formula; space group; case; functional; result; measured
trigonal WMo₂ReS₈; P3m1; -; PBE+D3(BJ); average volume per atom 17.2 A^3/atom; -
monoclinic YSc₂AlN₄; Cm; +1.5% biaxial strain in (100), no Poisson relaxation; DFT-r2SCAN; calculated lowest direct band-gap energy E_dir 1.759 eV; -
orthorhombic SnSi₃O₈; Cmmm; Cmm2 configuration; DFT-PBE; ΔE vs. Cmmm order 0.000 meV per atom; -
rhombohedral SiSn; R3̄m; -; GFN1-xTB (tight binding); "GH 22.76 GPa; aggregate Young's modulus Y (VRH) 61.50 GPa; elastic tensor component C11 99.23 GPa; elastic tensor component C12 54.53 GPa; elastic tensor component C13 49.53 GPa; elastic tensor component C33 113.8 GPa"; -
HfZr3C3N; R3m; -0.8% biaxial strain in the (11-20) plane; DFT-PBEsol; lattice strain perpendicular to the (112̄0) planes 0.417 %; -
corundum-type vanadium trioxide; R3̄c; -; PBE+D2; maximum site-projected spin moment 0.901 μ_B; ordered moment 1.2 μB (for V)
MnCl₂ (manganese dichloride); -; nanosheet; DFT-HSE06; CBM depth below vacuum 3.08 eV; -
trigonal Cd₄SSe₂Te; P3m1; -; SevenNet-0 (machine-learned potential); lowest optical phonon frequency at Γ (imaginary shown as negative) 24.81 cm-1; -